{"formula": "ZB gallium arsenide", "case": "complex of a missing As atom and Ga-site Mg, charge -2, atom: Mg with 3 As at 2.61 to 2.72 Å and 2 Ga at 2.89 to 3.30 Å, part of the defect", "xc": "DFT-r2SCAN", "ground-state Bader charge of Mg [e]": 1.52}
{"formula": "Cu(100) (clean surface)", "case": "Mg atom (in C5H5Mg; bonded to 5 C, and to 4 Cu of the surface) of reacted MgCp2 (split into C5H5Mg (on Cu) and C5H5 (on Cu)), 0.99 nm⁻² coverage", "xc": "r2SCAN on r2SCAN+rVV10 geometries", "remark": "other products may be lower", "ground-state Bader charge of Mg [e]": 1.52, "Bader charge of Mg with the core hole (hole charge included) [e]": 1.17, "Bader electron gain ΔN of the adsorbate in response to core ionization (overestimates the transferred charge)": 1.26}
{"formula": "4H-silicon carbide", "case": "complex of Si-site Mg and Si-site Be, 4H polytype, charge -2, on the Si site with 4 C at 1.88 to 1.89 Å, atom: Mg with 4 C at 2.07 to 2.18 Å, part of the defect", "xc": "DFT-r2SCAN", "remark": "the ground state's spin is unsure", "ground-state Bader charge of Mg [e]": 1.56}
{"formula": "interstitial Mg in amorphous W64B20N16", "case": "initial guess: largest voids, structure relaxed, mean across sites", "xc": "DFT-r2SCAN", "remark": "a learned potential made the glass", "Mg Bader charge at the local minimum [e]": 1.63, "volume enclosed by the zero-flux surfaces around Mg at its equilibrium site [Å³]": 4.6, "magnetic moment of Mg at its equilibrium site [μB]": 0, "shortest interatomic distance from Mg after relaxation [Å]": 2.03}
{"formula": "Mg adatom on free-standing 1L 1H-MoTe2 with one top-face Te atom exchanged for O", "case": "adatom site after deposition from below", "xc": "r2SCAN+rVV10", "net atomic charge of Mg from Bader analysis [e]": 0.51, "Hirshfeld spin population of Mg, N↑ − N↓ [μB]": 0.00, "net magnetic moment (spin) [μB]": 0.0, "distance of closest approach between Mg and Te atoms [Å]": 3.22}